Calculated properties

crystal; space group; system; method; result
SrBiAsS6; P312; -; PBEsol; V/N 25.2 Å3/atom
GaNbO4; I41md; neutral Ga vacancy, 36-atom cell; r2SCAN; "total spin magnetic moment of the cell 3 μ_B; largest atomic spin magnetic moment 0.769 μ_B"
lanthanum antimonide La2Sb; P4/nmm; (101) facet, t_film = 16.4 Å; LDA; work function Φ 2.67 eV
Y3Ir2NiAl3 intermetallic; P-62m; (10-10) facet, t_film = 12.0 Å; HSEsol; work function Φ 3.05 eV
Mg4Pd3 intermetallic; R-3; neutral H interstitial defect, supercell of 28 atoms; r²SCAN+SOC; mean density of states in a window of roughly ±0.4 eV centred on EF 0.344 states/eV per atom
chromium phosphide CrP2; C2/m; (100) facet, t_film = 7.1 Å; r2SCAN; surface energy 1.53 J/m2
Rb2CuCl2Br2; Cmce; (001) surface, 3.6 Å film; r2SCAN; largest atomic spin magnetic moment 0.509 μ_B
ordered CaIn0.5Ga1.5Al2; P-4m2; -; HSE06; mean density of states in a window of roughly ±0.4 eV centred on EF 0.228 states/eV per atom